When a Ga atom (neighbours O at 1.88, 1.88 and 1.88 Å; H at 1.67 Å; nearest metal In at 3.07 Å; 1.67 Å from the defect) at an O vacancy holding one H (charge +1; as H on metal; the missing O was bonded to 1 In, 2 Ga and 1 Zn; nearest metals Ga at 2.0 Å, Ga at 2.0 Å, Zn at 2.1 Å, In at 2.4 Å and Zn at 3.7 Å) in low-density amorphous structure of InGaZnO$_{4}$ at 5.24 grams per cubic centimetre is calculated with r²SCAN (remark: such values missed their lab check; a learned potential made the glass; the structure isn't a minimum in HSE06), the ⁷¹Ga C_Q is -11.2 MHz and the EFG asymmetry parameter η is 0.75.